The ligand transfer F* + Hacac → acac* + HF, which hands acac to a top Sc atom (originally bonded to 6 F) on sixfold-coordinated site on ScF3(100) (in-plane supercell area: 1.62 nm2) was studied in r2SCAN+rVV10, where its product-state length of the new O-Sc bond equals 1.96 Å.
Within r2SCAN+rVV10, a free-standing (001) slab of tetragonal (P42/nmc) HfO2 with 6 cation layers (hkl in the 3.6 × 3.6 × 5.2 Å cell setting, O → 2 Cl substitution at a coverage of 1 per 25 Å² on each surface) (remark: not checked against measurements; it may have no barrier to the lower form; only metastable; the k-mesh can miss a band edge) is found to have an IP (average of both sides) of 7.88 eV and an electron affinity χ (two-surface average) of 4.32 eV.
Within r2SCAN+rVV10, the reaction N(g) → N(surface) on bare Rh(111) following nitrogen adsorption, 12.1 × 10¹⁴ cm⁻² N added (in-plane supercell area: 0.75 nm2) (remark: this method missed its lab check; a rebuilt layer, which a real surface needn't reach; r2SCAN+rVV10's magnetism here may be an artefact) is found to have a mean ΔE_rxn from zero up to this coverage of -4.56 eV.
Within r2SCAN+rVV10, NbN(100), starting from the clean surface, with 5.2 N per nm² each exchanged for 3 Cl (in-plane supercell area: 0.78 nm2) (remark: a rebuilt layer, which a real surface needn't reach; the slab may be too thin) is found to have a mean Bader charge of lifted surface Nb bonded to 4 Cl from the added atoms, before modification of 1.81 e, a mean net Bader charge after modification, lifted surface Nb atoms bonded to 4 added Cl atoms of 1.53 e, a Nb–N bond length before modification, averaged over the intact back bonds of raised surface Nb bonded to 4 added Cl of 2.210 Å and an average length of the intact Nb–N back bonds after surface modification (lifted surface Nb bonded to 4 added Cl) of 2.072 Å.